{"formula": "Te8Se", "sg": "C2", "case": "(100) surface, 14.8 Å film", "xc": "DFT (PBE)", "ionization potential [eV]": 4.68}